formula & symmetry & system & theory & remark & result \\
\hline
CdHgSTe (11-20) & R3m & 6.6 Å thick & HSE06 hybrid DFT & - & ionization potential (IP) 5.87 eV \\
Tl4HF3 & - & sheet & revPBE & doubtful & ionization potential (IP) 4.31 eV \\
scheelite-type calcium molybdate (001) & I4₁/a & 11.3 Å thick & DFT (PBE) & - & ionization potential (IP) 7.16 eV \\
EuGaAl₂As (11-20) & P3m1 & 4.2 Å thick & DFT (PBEsol) & - & magnetization M 1.40 μB per atom \\
BiSb₃Se₂Te₄ & Cm & - & PBE+D3(BJ) & doubtful: the gap is so narrow that the bands may be crossed or inverted & computed VBM–CBM gap 0.10 eV \\
AlCu & P-1 & neutral Al vacancy (next to 3 Al and 8 Cu), 30-atom cell, Al-rich & DFT (PBE) & - & formation enthalpy 1.53 eV \\
BiSbSeTe₂ & Cm & - & DFT-LDA & doubtful: it includes the strain energy of another functional's geometry & heat of formation -0.21 eV/atom \\
NiPt & R-3m & (11-20) surface, 5.4 Å film & revPBE & - & magnetization M 0.61 μB per atom \\
SrCaBr₄ (11-20) & R-3m & 10.4 Å thick & DFT-LDA & - & ionization potential (IP) 5.69 eV \\
SnGeSe₄ & C2/m & sheet, 2-layer slab & PBE+D3(BJ) & - & energy of cleavage 0.39 J/m² \\
CdNi₃O₄ & Pm-3m & - & DFT (PBEsol) & - & electronic DOS in a window of about ±0.4 eV centered on the Fermi energy 0.685 states/eV per atom; spin polarization near EF -38.07 %; maximum local spin moment 1.436 μB \\
Sr2Ca2Al6O13 & Fmm2 & - & DFT (PBEsol) & - & electron effective mass m* 0.45 mₑ \\